W_Se–V_Se complex with both defects in the same Se plane of free-standing monolayer 2H-WSe₂ by rev-vdW-DF2 (remark: not checked against measurements) => formation energy when neutral (from bcc W and solid Se) 7.84 eV, ΔE_f, neutral charge state, W-rich conditions 6.35 eV, ΔE_f, neutral charge state, Se-rich conditions 9.32 eV
S-substitutional Pd in freestanding ML 2H-MoS₂ by HSE06 (remark: a hybrid suits the metal reservoir poorly; not checked against measurements) => formation energy when neutral (from fcc Pd and α-S) 2.38 eV
Cr on W's site beside an adatom of H in free-standing monolayer 2H-WS2 by r2SCAN+rVV10 (remark: not checked against measurements) => formation energy when neutral (from bcc Cr, H2 gas and bcc W) 1.71 eV